Calculated properties

DFT-r2SCAN run on orthorhombic MgIrSi in Pnma, orthorhombic, (101) slab finished: work function = 3.77 eV
DFT-r2SCAN run on tetragonal ZrTi2Ge in P4_2/n, tetragonal, (100) slab finished: work function = 3.56 eV
DFT-r2SCAN run on monoclinic Ta2NiSi2 in C2/m, monoclinic, (311) slab, spin-restricted finished: work function = 4.36 eV
DFT-r2SCAN run on monoclinic Sc2Hf3N5 in C2/m, monoclinic, (31-2) slab finished: work function = 1.85 eV
DFT-r2SCAN run on monoclinic Ag8In3 in P2_1/m, monoclinic, (001) slab finished: work function = 4.13 eV
DFT-r2SCAN run on orthorhombic Sr7Pb3N2 in Cmmm, orthorhombic, (110) slab finished: work function = 2.44 eV
DFT-PBEsol run on hexagonal Re2N in P6_3/mmc, hexagonal, (0001) slab finished: work function = 5.81 eV
DFT-PBEsol run on hexagonal Ru7B3 in P6_3mc, hexagonal, (10-10) slab finished: work function = 4.87 eV